Simulation summary

## clean TiN(100) surface, tricarbonyl(trimethylenemethane)ruthenium adsorbed on a full inhibitor layer of trimethoxy(phenyl)silane (bound by SiPh(OMe)3 → SiC8H11O2* + CH3O*; 1.1 per nm²), in-plane cell area 1.78 nm²
optB88-vdW//r2SCAN+rVV10 results
remark: not checked against measurements; the adsorbed precursor has a lower state, perhaps behind a barrier
adsorption energy for molecular (undissociated) adsorption, negative if favorable: -0.95 eV

## model native oxide of Mo: a-MoO$_3$, 4.1 OH nm⁻², reaction Hf(MeCp)2Me2 → Hf(MeCp)2Me* + Me* (Hf(MeCp)2Me2 = dimethylbis(methylcyclopentadienyl)hafnium), in-plane cell area 1.46 nm²
r2SCAN+rVV10 results
remark: this method missed its lab check on barriers; from a constrained structure, not a true saddle; one patch of a glass that a learned potential made
activation barrier from the adsorbed state: 0.92 eV
ΔE‡ relative to the separated reactants: -0.07 eV

## bare W(110), reaction SiH3(NiPr2) → SiH3* + NiPr2* (SiH3(NiPr2) = (diisopropylamino)silane) at a full inhibitor layer of butanethiol (bound by BuSH → C4H9S* + ½ H2; 6.1 per nm²), less one molecule per cell,, 1.48 nm² cell
rev-vdW-DF2//r2SCAN+rVV10 results
remark: not checked against measurements; from a constrained structure, not a true saddle; the reference layer relaxed to a lower form
ΔE‡ relative to the separated reactants: 3.82 eV
activation barrier from the adsorbed state: 4.29 eV
ΔE‡ shift of the TS level by the inhibitor (inhibited − uninhibited, best site on each): 6.44 eV

## aminated monoclinic HfO2(001), with 3.8 bridging NH2 and 3.8 bridging OH per nm², Mo(CO)6 adsorbed, 1.06 nm² cell
HSE06-D3(BJ)//r2SCAN+rVV10 results
remark: not checked against measurements; the slab has a lower form
adsorption energy for molecular (undissociated) adsorption, negative if favorable: -0.76 eV

## hydroxylated hexagonal La2O3(0001), with 10.0 OH per nm², reaction MoCl5 → MoCl4* + Cl* at a full inhibitor layer of butanethiol (bound by BuSH + OH* → C4H9S* + H2O; 5.8 per nm²), less one molecule per cell,, 1.20 nm² cell
r2SCAN+rVV10 results
remark: not checked against measurements; other bonds change too; the inhibitors move aside, over an unknown barrier; the slab has a lower form; the surface has many forms, and lower ones may exist
final-state energy with products adsorbed, relative to reactants at infinite separation: -0.39 eV

## clean (111) surface of copper, reaction [C4H9S]* + HfCp2Me2 → Me* + [C4H9S]Hf(C5H5)2Me (HfCp2Me2 = bis(cyclopentadienyl)dimethylhafnium) at a full inhibitor layer of butanethiol (bound by BuSH → C4H9S* + ½ H2; 6.1 per nm²), less one molecule per cell,, in-plane cell area 1.48 nm²
optB88-vdW//r2SCAN+rVV10 results
remark: not checked against measurements; a structure isn't fully relaxed; from a constrained structure, not a true saddle
ΔE‡ relative to the separated reactants: 3.17 eV
activation barrier from the adsorbed state: 3.97 eV

## bare c-TaN(100) (distorted), H2 adsorbed on a full inhibitor layer of acetic acid (bound by AcOH → C2H3O2* + ½ H2; 5.2 per nm²), A = 1.54 nm², P = 10 Pa
transition-state theory on r2SCAN+rVV10 results
remark: this method missed its lab check on layers' densities and losses; the ideal slab's distortion is peculiar to this cell
base-10 logarithm of the equilibrium fractional coverage of the intact adsorbate at 250 °C, without reactions: -8.8

## clean (0001) surface of ruthenium, reaction Hf(NMe2)4 → C8H23HfN4* + H* (by C-H scission; Hf(NMe2)4 = tetrakis(dimethylamido)hafnium) at a full inhibitor layer of diethyl disulfide (bound by Et2S2 → 2 C2H5S*; 2.5 per nm²), less one molecule per cell,, A = 1.57 nm², P = 10 Pa
transition-state theory on rev-vdW-DF2//r2SCAN+rVV10 results
remark: not checked against measurements; an unconfirmed saddle; with estimated vibrations
Arrhenius activation energy for reaction from the adsorbed state (250 °C): 0.57 eV
log10 of the surface reaction rate constant relative to the adsorbed state, k in s⁻¹, T = 250 °C: 7.6
log10 of the reaction probability at 250 °C: -6.9

## a-WO$_3$ surface (4.1 OH nm⁻²) representing the native oxide of tungsten, reaction C2H5O* + H2O → EtOH + OH* at a full inhibitor layer of ethanol (bound by EtOH + OH* → C2H5O* + H2O; 3.4 per nm²), in-plane cell area 1.46 nm²
optB88-vdW//r2SCAN+rVV10 results
remark: r2SCAN+rVV10 missed its lab check on layers' densities and losses; one patch of a glass that a learned potential made
final-state energy with products adsorbed, relative to reactants at infinite separation: 0.25 eV
reaction energy between isolated reactants and isolated products: 0.44 eV
overall energy change from isolated reactants to isolated products (with annealing of the surface): 0.22 eV
E$_{des}$ of the gaseous product: 0.19 eV

## clean (110) surface of molybdenum, reaction MoO2Cl2 → MoO2Cl2* (between the inhibitors) at a full inhibitor layer of butanethiol (bound by BuSH → C4H9S* + ½ H2; 5.9 per nm²), less one molecule per cell,, in-plane cell area 1.54 nm²
r2SCAN+rVV10 results
remark: not checked against measurements; the top may be a constrained point on the way into the layer
ΔE‡ relative to the separated reactants: -0.64 eV

## amorphous SiO2 with 4.1 OH per nm², reaction [C4H9O3P]H* + Hf(MeCp)2Me(OMe) → [C4H9O3P]Hf(MeCp)2(OMe)* + CH4 (Hf(MeCp)2Me(OMe) = methoxo(methyl)bis(methylcyclopentadienyl)hafnium) at a full inhibitor layer of butylphosphonic acid (bound by BuPO3H2 + OH* → PC4H10O3* + H2O; 3.4 per nm²), 1.45 nm² cell, gas at 10 Pa
transition-state theory on optB88-vdW//r2SCAN+rVV10 results
remark: not checked against measurements; a spectator ligand has slipped on or left its metal; one patch of a glass that a learned potential made; the separated products may be too high; the slab has a lower form; with estimated vibrations
log10(k$_{des}$/s⁻¹) of the gaseous product at 250 °C: 4.7

## Si$_{0.5}$Ge$_{0.5}$(100) surface in which each Si–Ge dimer has OH on Si and H on Ge, with the OH alternating between the two sides of the row, bis(ethylcyclopentadienyl)ruthenium adsorbed on a full inhibitor layer of (dimethylamino)trimethylsilane (bound by SiMe3(NMe2) + H* → SiC3H9* + C2H7N; 3.3 per nm²), less one molecule per cell,, in-plane cell area 1.22 nm²
r2SCAN+rVV10 results
remark: one random arrangement of the alloy
d(Ru_ads–H_surf), shortest: 2.83 angstrom
vertical position of the precursor's Ru atom relative to the topmost non-hydrogen atom of the unperturbed layer, positive above: 0.7 angstrom

## a-Al$_2$O$_3$ slab with 7.2 surface OH per nm², reaction O-H* + MoO2Cl2 → O-MoO2Cl* + HCl at a full inhibitor layer of pinacolborane (bound by HBpin + H* → BC6H12O2* + H2; 2.7 per nm²), less one molecule per cell,, in-plane cell area 1.11 nm²
HSE06-D3(BJ)//r2SCAN+rVV10 results
remark: not checked against measurements; one patch of a glass that a learned potential made; other bonds change too; the slab has a lower form
final-state energy with products adsorbed, relative to reactants at infinite separation: -1.67 eV
reaction energy between isolated reactants and isolated products: -0.92 eV

## hydroxylated w-ZnO(0001) with 5.6 bridging OH nm⁻², reaction C3H9OSi* + H* → C3H10OSi at a full inhibitor layer of (dimethylamino)trimethylsilane (bound by SiMe3(NMe2) + H* → SiC3H9* + C2H7N; 2.8 per nm²), in-plane cell area 1.44 nm²
r2SCAN+rVV10 results
remark: the polar slab has an unscreened field; the saddle may be that of another motion
Bader net atomic charge of the reacting H at the saddle point: 0.59 e

## Cl/NH-terminated β-Si$_3$N$_4$(0001) (6.0 Cl nm⁻², 6.0 NH nm⁻²), tricarbonyl(2,3-dimethylbutadiene)ruthenium adsorbed, in-plane cell area 1.50 nm²
r2SCAN+rVV10 results
remark: not checked against measurements
adsorption energy for molecular (undissociated) adsorption, negative if favorable: -0.48 eV

## fully OH-covered 4H-SiC(0001) with one OH on each top Si site, reaction O-H* + Mo(PhEt)2 → O-Mo(PhEt)(PhEt·H)* (Mo(PhEt)2 = bis(ethylbenzene)molybdenum), in-plane cell area 0.98 nm²
optB88-vdW//r2SCAN+rVV10 results
remark: not checked against measurements; on the hexagonally stacked one of this polytype's two terraces; the path runs on past a lower product
final-state energy with products adsorbed, relative to reactants at infinite separation: 0.94 eV

## bare Co(0001), reaction Hf(OiPr)4 → C12H27HfO4* + H* (by C-H scission; Hf(OiPr)4 = tetraisopropoxohafnium), 1.47 nm² cell
optB88-vdW//r2SCAN+rVV10 results
remark: r2SCAN+rVV10 missed its lab check on barriers
activation barrier from the adsorbed state: 0.84 eV
ΔE‡ relative to the separated reactants: -1.41 eV